Q: What does PBEsol on HSE06 geometries give for Pt incorporated on the Si sublattice in quartz (silicon dioxide) [P3$_2$21, #154] (charge 0, spin 1, about C2 symmetry, nucleus: O with 1 Si at 1.62 Å and 1 Pt at 1.87 Å, 1.87 Å from the atom with the most spin, mean of 2 alike)?
A: The isotropic part of the ¹⁷O hyperfine tensor is -6.61 MHz, the A$_{dip}$(¹⁷O) (A∥ = A$_{iso}$ + 2A_dip) is -17.0 MHz, the nuclear quadrupole coupling constant of ¹⁷O is -5.73 MHz and the Voronoi atomic spin population ρ is 0.234 electrons.

Q: What does HSE06 hybrid DFT give for B in an interstitial position in monoclinic hafnium dioxide [P2$_1$/c, #14] (charge 0, spin 1/2, about C1 symmetry, nucleus: O with 3 Hf at 2.01 to 2.11 Å, 2.63 Å from the atom with the most spin) (remark: this charge is never the stable one)?
A: The isotropic part of the ¹⁷O hyperfine tensor is -13.5 MHz, the A$_{dip}$(¹⁷O) (A∥ = A$_{iso}$ + 2A_dip) is -3.14 MHz, the nuclear quadrupole coupling constant of ¹⁷O is 0.84 MHz, the η$_{EFG}$ is 0.73, the Voronoi atomic spin population ρ is 0.025 electrons and the l = 0 projected spin population in the atom's PAW sphere is 0.002 electrons.